Calculated properties

antipolar orthorhombic (Pbca) HfO<sub>2</sub> co-doped with 6.25 cat.% Sc and 6.25 cat.% V, unstressed, disorder represented by a single Hf<sub>28</sub>Sc<sub>2</sub>V<sub>2</sub>O<sub>64</sub> quasirandom cell; r2SCAN (remark: not checked against measurements); energy referenced to the polar Pca21 structure: 0.3 meV per formula unit
gas-phase dissociative ionization e⁻ + MgCl(NMe2) → MgCl + NMe2⁺ (rearranged) + 2 e⁻; PBE0-D3(BJ)//ωB97X-D3(BJ) (remark: not checked against measurements); 0 K thermochemical threshold energy: 8.51 eV
hexagonal MoP (No. 187), Sn<sub>P</sub>; r2SCAN (remark: not checked against measurements); Sn impurity formation energy, referenced to bulk Sn and bulk P: 3.15 eV
hydroxylated α-Al<sub>2</sub>O<sub>3</sub>(1-102) surface with 4.1 terminal and 4.1 bridging OH groups per nm², band of the O-H stretch of hydrogen-bonded OH bonded to three Al (3 modes per cell) at the reacting site before the step O-H* + SiMe3(NMe2) → O-SiMe3* + HNMe2, slab model with a cell area of 1.2 nm²; r2SCAN+rVV10 (remark: such values missed their lab check in r2SCAN+rVV10; rough for a hydrogen-bonded group); anharmonic vibrational frequency in the Morse approximation: 2521 cm⁻¹
hydroxylated monoclinic ZrO2(-111), with 2.3 terminal OH, 2.3 bridging OH and 2.3 H2O per nm², reaction O-H* + Zr(NMe2)4 → O-Zr(NMe2)3* + HNMe2 (first ligand exchange), 1.33 nm² cell; RPBE//r2SCAN+rVV10 (remark: r2SCAN+rVV10 missed its lab check on barriers; a barrierless path may exist; a lower path may exist; includes a rearrangement after desorption; other bonds change too); overall reaction barrier, maximum energy rise from any state to a subsequent state, including product desorption: 1.33 eV
β-Si3N4(0001) with 6.0 NH2 and 6.0 NH per nm², reaction N-Zr(C5H5)(NH2)(NMe2)* + NH3 → N-Zr(C5H5)(NH2)2* + HNMe2 (co-reactant's ligand exchange; following N-H* + ZrCp(NMe2)3 → N-Zr(C5H5)(NMe2)2* + HNMe2 and then N-Zr(C5H5)(NMe2)2* + NH3 → N-Zr(C5H5)(NH2)(NMe2)* + HNMe2; the grafted Zr is bonded to one NH of the surface), 1.50 nm² cell; HSE06-D3(BJ)//r2SCAN+rVV10; calculated E<sub>LUMO</sub> − E<sub>HOMO</sub> of the thin slab before the step (surface states counted): 4.19 eV; vacuum-referenced highest occupied level of the unreacted slab: -5.04 eV; slab ε<sub>LUMO</sub> referenced to the vacuum level (before reaction): -0.85 eV; calculated band gap E<sub>g</sub> of the thin slab with surface states at the transition-state geometry: 4.04 eV; calculated thin-slab band gap including surface states after the reaction and removal of any gaseous product: 4.18 eV; slab HOMO energy vs. vacuum after reaction (any gas-phase product removed): -5.01 eV
rupture of the Al-N linkage in the AlF<sub>2</sub>(H<sub>2</sub>O)-NHAl(OH)<sub>2</sub>(H<sub>2</sub>O) cluster (a model of AlN) by H<sub>2</sub>O<sub>2</sub> with its O-O bond intact, in water, pathway with the entering group first bound to the metal, at 1 M etchant with 3 more explicit waters; ωB97M-V/C-PCM//B3LYP-D4 (remark: this method missed its lab check; includes the metal's uptake of water; the metal may hold too few waters; forms with a further bridge, which can be much lower, were left out); Gibbs energy change ΔG for forming the prereaction complex from the separated reactants at 25 °C: -25.3 kJ mol⁻¹; Gibbs energy of activation Δ‡G for TS1 measured from the isolated reactants (formation of the Al-O bond, 25 °C): 11.5 kJ mol⁻¹; Gibbs energy with respect to the infinitely separated reactants of the intermediate with the bond intact and a new group other than water coordinated to the metal at 25 °C: -20.4 kJ mol⁻¹; relative Gibbs energy of TS2 (Al-N cleavage and H transfer, 25 °C, separated reactants = 0): 37.3 kJ mol⁻¹; ΔG<sub>PC</sub> relative to isolated reactants (T = 25 °C): -62.9 kJ mol⁻¹
In-Ga-Zn oxide (amorphous, 2:3:1 metal atomic ratio), Ga atom (bonded to 4 O at 1.84 to 1.93 Å), defect-free quenched configuration #6; LAK on r2SCAN geometries (remark: such values missed their lab check; a learned potential made the glass); gallium-71 quadrupolar coupling C_Q: 25.4 MHz
aqueous oxidation of the Si-Si bond of SiF3-SiH2PH2 (a cluster model of phosphorus-doped silicon) by H2O2, microsolvated by 3 additional H2O, c(etchant) = 1 mol/L, oxidation in multiple steps; DLPNO-CCSD(T)/CBS//B3LYP-D4 plus ωB97M-V/SMD solvation (remark: this method missed its lab check; in ωB97M-V/SMD it lies below a neighboring minimum, so is no barrier from that side); ΔG(separated reactants → TS2) at 25 °C (H transfer): 41.3 kJ mol⁻¹
β-Ga<sub>2</sub>O<sub>3</sub> (C2/m) with 5.56% Se occupancy of the O sublattice (N_Se = 3.2×10²¹ cm⁻³), periodic array of neutral dopants, site next to 3 Ga (1 tetrahedral), undoped r2SCAN lattice, no SOC; r2SCAN (remark: not checked against measurements); relative conduction band velocity at E<sub>F</sub> assuming one electron per dopant (doped over undoped, with the dopant-array band-folding correction): 0.99; spectral weight of the unfolded conduction band at the level corresponding to one electron per dopant: 88 %; Se character of the conduction band at the Fermi level corresponding to one electron per dopant: 3.2 %; projection of the pristine host conduction band onto the atom the dopant replaces, at the Fermi energy assuming one electron per dopant: 3.3 %
HF + H<sub>3</sub>O⁺ etching of the P-O bond of PO(OH)<sub>2</sub>-OPO(OH)<sub>2</sub>, a cluster model of phosphosilicate glass, in water, associative reaction path, 1 M etchant as a preformed complex, 3 added explicit waters; LC-ωPBE-D3(BJ)/SMD//B3LYP-D4 (remark: this method missed its lab check); free energy of intermediate 1 (adduct) at 25 °C with respect to the separated reactants: 35.2 kJ mol⁻¹
hydroxylated m-HfO<sub>2</sub>(-111) with terminal and bridging OH coverages of 2.3 and 2.3 nm⁻², Co atom (in C5H5Co; bonded to 5 C, and to 2 O of the surface) of the adsorbed product of the step O-H* + CoCp2 → O-Co(C5H5)* + CpH, areal coverage of 0.76 per square nanometer; HSE06 ΔSCF on r2SCAN+rVV10 geometries (remark: not checked against measurements; the product may have lower forms; less sure, as electrons probably drifted into a level that the hole pulls down; about the mean of a spin-split line; less sure for a transition metal in a compound); Co 2p3/2 binding energy shift with respect to Co bonded to 7 C in gas-phase CoCp(CO)2: -1.14 eV
amorphous InZnO_x (In/Zn = 1/1), O atom (bonded to 2 In and 2 Zn; 3.86 Å from the defect) at interstitial H (charge +1; as a hydroxyl; nearest metals Zn at 2.3 Å, Zn at 2.3 Å, Zn at 2.6 Å, In at 2.6 Å and In at 2.8 Å); r2SCAN (remark: not checked against measurements; a learned potential made the glass; without the cell's charged background, about 0.2 eV higher per unit of positive charge; with the core hole its sign may differ); initial-state O 1s core-level binding energy shift relative to the O average in the defect-free film: 0.25 eV; initial-state O 1s core-level shift (CLS) from the same atom's binding energy in the pristine structure: 0.13 eV
h-BN (P63/mmc), O on N's site next to Si on B's site, at the measured lattice, charge -1, spin 1/2, about C1 symmetry, nucleus: B with 3 N at 1.42 to 1.46 Å, 2.58 Å from the atom with the most spin; HSE06 (remark: this charge is never the stable one; in a test radical the isotropic part was over 25% off the all-electron value); isotropic component of the boron-11 hyperfine interaction: 7.19 MHz; axial part b of the boron-11 hyperfine tensor (where A∥ = a + 2b): 0.71 MHz
amorphous GaZnO_x (Ga/Zn = 5/1), O atom (bonded to 3 Ga; 3.85 Å from the defect) at an O vacancy (charge +2; the missing O was bonded to 3 Ga; nearest metals Ga at 1.8 Å, Ga at 2.4 Å, Ga at 2.6 Å, Ga at 2.9 Å and Ga at 3.3 Å); HSE06 on r2SCAN geometries (remark: such values missed their lab check; a learned potential made the glass; includes a lasting rearrangement of the glass); ¹⁷O quadrupolar coupling constant C_Q: 6.10 MHz
hydroxylated (101) face of α-cristobalite SiO<sub>2</sub> with 4.9 OH nm⁻² present as single silanols, gain peak (mostly the O-H stretch of weakly hydrogen-bonded OH bonded to Si) in the infrared difference spectrum (after less before, reacting groups only, field normal to the surface, 20 cm-1 line width) of the step O-H* + Ir(MeCp)(chd) → O-Ir(chd)* + MeCpH (chd = 1,3-cyclohexadiene), slab model with a cell area of 1.6 nm²; r2SCAN+rVV10 (remark: not checked against measurements; the product may have lower forms); IR band strength gained per cell, quoted for a single line with the same peak height: 2.7 km/mol
bare GaN(10-10), ordered monolayer of the phosphonic acid C11H25O4P (R-PO(OH)2 → RPO3H* + H*, R = 11-hydroxyundecyl, H* on a surface anion); optB88-vdW on rev-vdW-DF2 geometries (remark: not checked against measurements; a small difference, which magnifies errors; at one density or more, protons moved, so the layer isn't quite the equation's product); ΔE per added molecule (2.43 → 3.04 molecules/nm², ΔE < 0 favorable): -7.1 eV; ΔE per added molecule (3.04 → 4.06 molecules/nm², ΔE < 0 favorable): -3.3 eV
β-Ga2O3 (C2/m) with Se on 4.17% of the Ga sites (1.6×10²¹ cm⁻³), periodic array of neutral dopants, site beside 4 O, at the undoped r2SCAN lattice, site symmetry m; r2SCAN (remark: not checked against measurements; another form is close in energy, and other methods may prefer it); average distance from Se to its nearest neighbors: 2.044 Å; minimum nearest-neighbour distance of Se: 1.838 Å; max. Se NN distance: 2.463 Å; displacement of the Se atom from its ideal lattice site: 0.40 Å; net magnetic moment per dopant: 1 μB; mean bond distance between the atom to be replaced and its first neighbours in the perfect host crystal: 1.847 Å
all-amorphous HfO<sub>2</sub>-on-SiO<sub>2</sub> stack, O atom (bonded to 1 Si at 1.64 Å and 2 Hf at 2.26 to 2.33 Å; 2.6 Å from the defect's centre; 1.0 Å into the amorphous HfO2 from the interface) at interstitial H (charge -1; 1.5 Å into the amorphous SiO2 from the interface) in a stack; HSE06 ΔSCF (remark: atoms' shifts narrowly missed their lab check; one small model of the interface); ΔE<sub>B</sub>(O 1s) relative to the same atom in the defect-free system: -0.05 eV
Rh(acac)(CO)<sub>2</sub>(a) → Rh(CH<sub>3</sub>C(O)CHC(CH<sub>2</sub>)O)(CO)<sub>2</sub>(a) + H(a) over Rh(211) with 11.2 nm⁻² of preadsorbed B, 1.78 nm² cell, acac: acetylacetonate; rev-vdW-DF2 (remark: this method missed its lab check on clean surfaces' barriers; the surface itself rearranges); activation energy (E<sub>a</sub>) relative to the adsorbed reactant state: 0.50 eV
Pca2_1 Hf<sub>0.5</sub>Zr<sub>0.5</sub>O<sub>2</sub>(001) ferroelectric capacitor with RuAl(110) top and bottom electrodes in short circuit, N = 8 cation planes, ordered alloy, CsCl-type RuAl electrodes strained to the film, abrupt, single domain, P zero in cubic fluorite, 1/2 extra F per outermost cation at the top interface, P pointing away from the bottom interface; r2SCAN+rVV10 (remark: not checked against measurements; includes any change in the interface's reconstruction); energy change from the stoichiometric interface (relative to F2 at 0 K, uncorrected): -4.43 eV per F added
Sb_Si substitution at a Si dangling bond backed by two C and one N, near the interface of nitridated SiO2 on 4H-SiC(11-20), 0.7 Å into the 4H-SiC from interface 2; HSE06 (remark: one site in one model); spin-only total magnetic moment of the supercell, charge state -2: 0.00 μB; minimum bond length at the Sb atom (Sb–N bond), charge state -2: 2.150 Å; IAO partial charge on Sb (charge state -2): 0.37 e
the reaction MoO2(acac)2* → MoO2(CH3C(O)CHC(CH2)O)(acac)* + H* on Mo(321) precovered with 5.4 Si per nm², 1.67 nm² cell, acac: acetylacetonate; harmonic transition-state theory on optB88-vdW//rev-vdW-DF2 (remark: the same calculation in rev-vdW-DF2 missed its lab check on clean surfaces' barriers; may be too fast, as any rise to the separated fragments isn't counted); log10 k<sub>fwd</sub> (s⁻¹) at 200 °C: 6.7; log10 k<sub>fwd</sub> (s⁻¹) at 300 °C: 7.6; log10 k<sub>fwd</sub> (s⁻¹) at 400 °C: 8.3; log₁₀ of the surface reaction probability per collision from the gas phase at 300 °C: 0.0
Nb/N co-doped BaTiO<sub>3</sub> perovskite (1 Nb replacing Ti and 1 N replacing O per 8 f.u.), Cm symmetry, lowest in energy of the configurations tested, zero-stress cell, axes a<sub>pc</sub> ≤ b<sub>pc</sub> ≤ c<sub>pc</sub>, single domain at constant strain and 0 K; LDA (remark: the same calculation in r2SCAN+rVV10 missed its lab check; the cell is polar, so this may be a frozen ferroelectric's response); mean zero-frequency dielectric permittivity ε(0): 72.8; zero-frequency relative permittivity along a: 88.7; zero-frequency dielectric constant for E ∥ b: 88.7; total (ionic + electronic) dielectric constant in the c direction: 41.0
reaction Ru(dmpd)2* + O* → Ru(CH3C(CH2)CC(CH2)CH3)(dmpd)* + OH* on Ru(10-11), dmpd: 2,4-dimethylpentadienyl; optB88-vdW//rev-vdW-DF2 (remark: this method puts whole depositions too far uphill; close to its periodic image, so may depend on the cell's size); ΔE<sub>rxn</sub> (species adsorbed separately): -2.73 eV
initially clean Cu(111) surface with S at a coverage of 18.2 × 10¹⁴ cm⁻², recoil ejection of S from the surface, single trajectory, topmost S bonded to 3 Cu atoms of the slab and given 5.235 eV of kinetic energy along the outward normal, 0.66 nm² supercell, T = 0 K; r2SCAN molecular dynamics; ΔPE at 9.6 fs: 1.00 eV; ΔPE at 21.47 fs: 2.59 eV; ΔPE at 37.21 fs: 3.54 eV; ΔPE at 54.62 fs: 4.01 eV; ΔPE at 84.21 fs: 4.41 eV; ΔPE at 122.43 fs: 4.74 eV
InGaZnO<sub>4</sub> quenched into the amorphous state at 3 K ps⁻¹, O atom (neighbours Ga at 1.83 Å (which has 4 O), Ga at 1.84 Å (4 O), In at 2.33 Å (4 O); 3.62 Å from the defect) at an O vacancy (charge 0; the missing O was bonded to 1 In, 1 Ga and 1 Zn; nearest metals Zn at 1.5 Å, In at 1.6 Å, Ga at 2.6 Å, Ga at 3.3 Å and In at 3.7 Å); r2SCAN ΔSCF (remark: not checked against measurements; a learned potential made the glass); ΔBE(O 1s) relative to the O mean in the defect-free film: 0.16 eV
cubic Al (No. 225), step-edge kink (close-packed B step with triangular microfacets) on the (111) facet, non-reconstructed (17 19 9) vicinal model, 12.8 Å between kinks, 8.2 Å terraces; LDA on rescaled PBEsol geometries (remark: the same calculation in r2SCAN+rVV10 missed its lab check; not converged with the slab's thickness or the k-mesh); E<sub>kink</sub>: 61 meV; estimated mean separation of thermally excited kinks (25 °C, independent-kink approximation): 1.8 nm; estimated mean separation of thermally excited kinks (200 °C, independent-kink approximation): 0.92 nm; estimated mean separation of thermally excited kinks (400 °C, independent-kink approximation): 0.69 nm
amorphous GaZnO_x (Ga/Zn = 1/1), O atom (bonded to 2 Ga and 1 Zn; 2.46 Å from the defect) at interstitial H (charge -1; as H on metal; nearest metals Zn at 1.6 Å, Ga at 1.8 Å, Zn at 2.4 Å, Ga at 3.0 Å and Zn at 3.1 Å); r2SCAN (remark: not checked against measurements; a learned potential made the glass; usually not the lowest form at this charge; without the cell's charged background, about 0.2 eV higher per unit of positive charge; with the core hole its sign may differ); initial-state O 1s core-level binding energy shift relative to the O average in the defect-free film: -0.14 eV; initial-state O 1s core-level shift (CLS) from the same atom's binding energy in the pristine structure: -0.41 eV
formation of [Zr(C<sub>6</sub>H<sub>5</sub>O<sub>3</sub>)(OH)(H<sub>2</sub>O)<sub>4</sub>]²⁺ from [Zr(OH)<sub>2</sub>(H<sub>2</sub>O)<sub>6</sub>]²⁺ and C<sub>6</sub>H<sub>6</sub>O<sub>3</sub> with release of 3 H<sub>2</sub>O in aqueous solution, ligand, in any protonation state: maltolate; r2SCAN-D4/SMD//B3LYP-D4 with 12 explicit outer waters (remark: not checked against measurements, and ωB97M-V/SMD's mean absolute error on binding constants is 2.5 log units); log10 equilibrium constant (25 °C): 8.4
gaseous MnH(CO)4, name: tetracarbonylhydridomanganese; binary-encounter-Bethe (BEB) theory on Hartree-Fock orbitals with an ωB97M-V threshold (remark: not checked against measurements); total electron ionization cross section at 10 eV: 0.0962 Å²; total electron ionization cross section at 12 eV: 0.460 Å²; total electron ionization cross section at 15 eV: 1.20 Å²; total electron ionization cross section at 20 eV: 2.89 Å²
unpassivated Pt(111) surface, reaction Co(C5H5)(CO)* → Co(C5H5)* + CO* (further dissociation; following CoCp(CO)2 → Co(C5H5)(CO)* + CO*; the grafted Co is bonded to three Pt of the surface), 1.07 nm² simulation cell; r2SCAN+rVV10 (remark: its electronic state is in doubt); q<sub>Bader</sub> of the reacting Pt atom at the TS: -0.16 e; q<sub>Bader</sub> of the reacting Co atom at the TS: 0.71 e; q<sub>Bader</sub> of the reacting C atom at the TS: 1.07 e